DFT results

## LiN2P (space group I-42d, #122), temperature: 300
Boltzmann equation in PET-MAD, on a structure that the potential relaxed and DFT didn't results
relative coherence contribution to the lattice thermal conductivity at 300 K (BTE, machine-learned potential): 1.00 %
MLIP-BTE ratio of four-phonon to total scattering for heat-conducting modes at T = 300 K: 4.8 %
κ-weighted median phonon MFP (MLIP, BTE, 300 K): 62.4 nm
lattice thermal conductivity along the a axis at 300 K from the Boltzmann transport equation with a machine learning interatomic potential: 38.61 W/(m·K)
bb component of the lattice thermal conductivity tensor at 300 K (BTE with MLIP force constants): 38.61 W/(m·K)
c-axis lattice thermal conductivity at 300 K from the Boltzmann transport equation with a machine-learned potential: 42.37 W/(m·K)